{"compound": "Sc2PBr3", "space_group": "P4/mmm", "method": "MACE-MPA-0 (machine-learned potential)", "shear modulus (Hill average) [GPa]": 31.81, "Young's modulus (Hill average) [GPa]": 79.31, "elastic constant C11 [GPa]": 112.4, "elastic constant C12 [GPa]": 25.06, "elastic constant C13 [GPa]": 8.43, "elastic constant C33 [GPa]": 163.5}
{"compound": "CdSn3O4", "space_group": "P3m1", "method": "MACE-MPA-0 (machine-learned potential)", "formation energy [eV/atom]": -1.21}
{"compound": "Ti4CdAlC2", "space_group": "P-6m2", "method": "MACE-MPA-0 (machine-learned potential)", "elastic constant C44 [GPa]": 63.80}
{"compound": "Bi2Sb2SeS2Te3", "system": "sheet", "method": "HSEsol", "calculated band gap [eV]": 0.94}
{"compound": "SnGe", "space_group": "F-43m", "system": "pressurized to 4 GPa", "method": "r2SCAN+rVV10", "volume [Å³/atom]": 26.8}
{"compound": "RuCo4Si10", "space_group": "R-3m", "system": "-3% uniaxial strain along [0001]", "method": "DFT (LDA)", "density of states within about 0.4 eV of the Fermi level [states/eV per atom]": 0.394}
{"compound": "Na2Te", "space_group": "P63/mmc", "method": "HSE06@PBE", "calculated band gap [eV]": 1.92}
{"compound": "Mn2FeTe3", "space_group": "R32", "system": "ε_biax = -1.5% in the (0001) plane", "method": "DFT-PBE", "strain normal to the (0001) plane [%]": 1.832}
{"compound": "perovskite-type rubidium niobate", "space_group": "Amm2", "system": "ε_biax = +2% in the (001) plane", "method": "GW (G0W0@PBE)", "calculated band gap [eV]": 3.52}
{"compound": "sphalerite-type cadmium(II) selenide", "method": "DFT-PBE", "calculated band gap [eV]": 0.47, "observed": "band gap 1.7 eV (sphalerite, 300 K, direct)"}
{"compound": "IrCuAl6", "space_group": "P-6m2", "method": "PET-OMat-S (machine-learned potential)", "shear modulus (Hill average) [GPa]": 16.07, "Young's modulus (Hill average) [GPa]": 46.07, "elastic constant C11 [GPa]": 149.0, "elastic constant C12 [GPa]": 145.1, "elastic constant C13 [GPa]": 59.18, "elastic constant C33 [GPa]": 211.4}
{"compound": "perovskite strontium cobaltate", "system": "under biaxial strain of -2.4% in the (001) plane, other dimensions fixed", "method": "DFT-PBE", "calculated band gap [eV]": 0.00}
{"compound": "SnPtS4", "space_group": "P2/m", "method": "HSE06@PBE", "calculated smallest direct gap [eV]": 1.690}
{"compound": "SnGeHfZrO6", "space_group": "R3m", "method": "DFT-PBE", "density [g/cm³]": 6.260, "mean distance to the nearest neighbour [Å]": 2.041, "lattice constant a [Å]": 5.875, "lattice constant c [Å]": 14.83, "mean distance from the Ge site to its 3 nearest neighbours [Å]": 2.015}
{"compound": "LuCu4Al8", "space_group": "I4/mmm", "system": "+0.5% biaxial strain in the (001) plane", "method": "DFT-r2SCAN", "lattice constant a [Å]": 8.754, "lattice constant c [Å]": 5.047, "density [g/cm³]": 5.538, "mean distance to the nearest neighbour [Å]": 2.612, "shortest distance from Al to its first shell of neighbours [Å]": 2.542, "longest distance from Al to its first shell of neighbours [Å]": 3.163}
{"compound": "BST 50/50", "space_group": "Cm", "system": "ε_biax = +1.6% in the (010) plane", "method": "MACE-MPA-0 (machine-learned potential)", "volume [Å³/atom]": 13.2}
{"compound": "CoCu2", "space_group": "I4/mmm", "method": "DFT-PBEsol", "density of states within about 0.2 eV of the Fermi level [states/eV per atom]": 0.838, "mean Fermi velocity [10⁵ m/s]": 3.540, "spin polarisation near the Fermi level [%]": -63.78, "largest spin moment on one atom [μB]": 1.723}
{"compound": "GaAlP2", "space_group": "R3m", "system": "ε_biax = +1.2% in the (0001) plane", "method": "r2SCAN+D4", "volume [Å³/atom]": 20.6}
{"compound": "yttrium orthoniobate", "space_group": "P-4m2", "method": "revPBE", "remark": "doubtful", "mean electron effective mass [m_e]": 0.65}
{"compound": "Sc2S2Se", "space_group": "I-4m2", "system": "pressurized to 6 GPa", "method": "DFT-PBEsol", "calculated band gap [eV]": 0.17}
{"compound": "zinc-blende cadmium monosulfide", "space_group": "F-43m", "method": "DFT-PBEsol", "remark": "doubtful", "mean electronic relative permittivity": 6.443, "long-wavelength refractive index (mean over directions)": 2.538, "observed": "electronic permittivity 5.27 (zincblende), refractive index 2.5 (hawleyite, at 589 nm)"}
{"compound": "Pb2HfTiO6", "space_group": "I4mm", "system": "+1% biaxial strain in the (100) plane", "method": "PET-OMAD-S+D3(BJ) (machine-learned potential)", "volume [Å³/atom]": 13.0}
{"compound": "Sb2AsPS8", "system": "sheet", "method": "HSE06@PBE", "ionization energy [eV]": 6.11}
{"compound": "La2PbSnO6", "space_group": "R-3", "method": "DFT-PBE", "hole mass (harmonic mean over directions) [m_e]": 1.944, "shear modulus (Hill average) [GPa]": 40.21, "Young's modulus (Hill average) [GPa]": 104.2, "elastic constant C11 [GPa]": 182.0, "elastic constant C12 [GPa]": 90.84}
{"compound": "TiPtTe4", "space_group": "P2/m", "system": "pressurized to 6 GPa", "method": "DFT (LDA)", "net magnetic moment [μB/atom]": 0.00}
{"compound": "SnPbSi4Ge6", "space_group": "Pm", "system": "ε_biax = -4.5% in the (010) plane", "method": "LAK", "density of states within about 0.4 eV of the Fermi level [states/eV per atom]": 0.034}
{"compound": "Nb2CSn MAX phase", "method": "DFT-PBE", "calculated band gap [eV]": 0.00, "observed": "band gap 0 eV (a metal, no gap)"}
{"compound": "wurtzite aluminium antimonide", "system": "ε_biax = +1.6% in the (0001) plane", "method": "DFT-PBEsol", "strain normal to the (0001) plane [%]": -0.761}
{"compound": "Hf3ZrC2N2", "space_group": "Pm", "system": "-0.5% uniaxial deformation along [001]", "method": "MACE-MPA-0 (machine-learned potential)", "energy relative to the unstrained cell [meV/atom]": 0.422, "uniaxial stress, positive in tension [GPa]": -2.231}
{"compound": "IrPtNi2Si4", "space_group": "Pm", "system": "under uniaxial strain of +1% in the [001] direction, other dimensions fixed", "method": "DFT-PBEsol", "density of states within about 0.2 eV of the Fermi level [states/eV per atom]": 0.275, "energy relative to the unstrained cell [meV/atom]": 1.130, "uniaxial stress, positive in tension [GPa]": 2.789}
{"compound": "Co2PtNi2", "space_group": "R3m", "method": "SevenNet-l3i5 (machine-learned potential)", "volume [Å³/atom]": 12.1}
{"compound": "L11 PtCu", "space_group": "R-3m", "system": "+2% uniaxial deformation along [0001]", "method": "DFT-r2SCAN", "density of states within about 0.2 eV of the Fermi level [states/eV per atom]": 0.400, "mean Fermi velocity [10⁵ m/s]": 8.134}